Simulation summary

Task: estimate the HSE06 hybrid DFT result for Nb3P4 [Immm].
Answer: D(E) averaged from about 0.2 eV below to about 0.2 eV above EF 0.301 states/eV per atom

Q: What does r2SCAN meta-GGA give for Al4Ru2CoCu [Amm2]?
A: The D(E) averaged from about 0.2 eV below to about 0.2 eV above EF is 0.218 states/eV per atom, the spin polarisation near the Fermi level is 13.51 % and the largest single-site spin moment (m_max) is 0.567 μ_B.

Task: estimate the r2SCAN meta-GGA result for Hf5Sb4 [I4/m] (in the Hf5Bi4 lattice).
Answer: D(E) averaged from about 0.2 eV below to about 0.2 eV above EF 0.859 states/eV per atom

Q: What does SCAN+rVV10 give for NiIr5 [Cmmm] (under biaxial strain of -1% in the (001) plane)?
A: The D(E) averaged from about 0.2 eV below to about 0.2 eV above EF is 1.217 states/eV per atom.

Task: estimate the DFT-LDA result for TaTiCoIn [P4mm] (in the HfTiCoIn lattice).
Answer: D(E) averaged from about 0.2 eV below to about 0.2 eV above EF 1.115 states/eV per atom, Fermi velocity averaged over the Fermi surface 2.134 10⁵ m/s, spin polarisation near the Fermi level -10.44 % and largest single-site spin moment (m_max) 0.527 μ_B

Task: estimate the DFT-LDA result for Nb5Te4 [I4/m] (uniaxial [001] strain of +3%) (remark: doubtful: the average over energy may be far from the value at the Fermi level itself, and can even change the other way).
Answer: D(E) averaged from about 0.2 eV below to about 0.2 eV above EF 0.671 states/eV per atom

Task: estimate the WC result for AuCu2Hg [I-4m2].
Answer: D(E) averaged from about 0.2 eV below to about 0.2 eV above EF 0.278 states/eV per atom and Fermi velocity averaged over the Fermi surface 12.25 10⁵ m/s

Q: What does DFT-LDA give for Ti4CuAl [P4/mmm]?
A: The D(E) averaged from about 0.2 eV below to about 0.2 eV above EF is 0.914 states/eV per atom.

Task: estimate the DFT (PBEsol) result for Ca8Rh [Fm-3m] (remark: doubtful).
Answer: D(E) averaged from about 0.2 eV below to about 0.2 eV above EF 0.779 states/eV per atom

Task: estimate the TM result for Mo4IrPt2Ni [Amm2].
Answer: D(E) averaged from about 0.2 eV below to about 0.2 eV above EF 0.964 states/eV per atom

Task: estimate the mBEEF result for LaLuCu2O5 [Cm] (uniaxial [010] strain of +3.6%).
Answer: D(E) averaged from about 0.2 eV below to about 0.2 eV above EF 0.255 states/eV per atom

Q: What does r2SCAN meta-GGA give for PtAl4Ge [P4/mmm]?
A: The D(E) averaged from about 0.2 eV below to about 0.2 eV above EF is 0.189 states/eV per atom.